compound  symmetry  case  experimental value  functional  remark  result
V2Zr4HfN7  Cm  -  -  PET-MAD-S 1.6 (machine-learned potential)  -  formation energy per atom -1.69 eV/atom
Co6VZr  P63/mmc  -  -  DFT-PBE  -  atomic volume 12.1 A^3/atom
antifluorite Na2O  -  -  -  DFT-PBE  -  computed band gap 1.87 eV
CoBr2  -  two-dimensional crystal, with the lattice vectors of CoCl2  -  DFT-PBEsol  -  vacuum work function 5.40 eV
K2WAgF6  Fm-3m  -  -  DFT-PBEsol  -  density of states within about 0.2 eV of the Fermi energy 1.725 states/eV per atom
As2GaAlN4  P3m1  -  -  WC  doubtful: it includes the strain energy of another functional's geometry  formation energy per atom 0.00 eV/atom
MoVS2Se2  P-6m2  -  -  PBE+D3(BJ)  -  density 5.612 g/cc; ⟨dNN⟩ 2.436 angstrom; length of lattice vector a 3.207 angstrom; c 12.26 angstrom; mean distance d_avg of the 6 nearest atoms from the V site 2.461 angstrom
hcp Cu  P63/mmc  -  -  WC+SOC  -  density of states within about 0.2 eV of the Fermi energy 0.328 states/eV per atom; mean Fermi speed 9.607 10⁵ m/s
TaBiCa2O6  Pmm2  -  -  DFT (r2SCAN)  -  conduction-band effective mass 2.22 mₑ
HfSiN2O  Cc  -  -  SevenNet-l3i5 (machine-learned potential)  -  bulk modulus K 146 GPa
VB  Fm-3m  -  VB (Cmcm): density 5.6 g/cm³ (specific gravity)  DFT (LDA)  -  density 5.494 g/cc; ⟨dNN⟩ 2.105 angstrom; length of lattice vector a 4.211 angstrom; mean distance d_avg of the 6 nearest atoms from the B site 2.105 angstrom
SnNiO2Cl2  -  two-dimensional crystal, uniaxial strain of +0.75% parallel to the shortest primitive vector  -  PBE+U  -  total magnetic moment per atom 0.33 μB/atom
Sb2OSe2  P4/nmm  -1% uniaxial strain along [100]  -  SevenNet-0+D3(BJ) (machine-learned potential)  -  ΔE vs. the undeformed cell 0.348 meV atom⁻¹; applied uniaxial stress (σ > 0 for tension) -0.504 GPa
Mo2NbN3  P-6m2  -  -  DFT-PBEsol  -  computed band gap 0.00 eV
Ni3PtGeSi  P3m1  -  -  DFT-PBEsol  -  out-of-plane (c-axis) ρλ product 13.34 10⁻¹⁶ Ω m²
Ga3Ag  P63/mmc  -  -  SevenNet-0 (machine-learned potential)  -  atomic volume 18.6 A^3/atom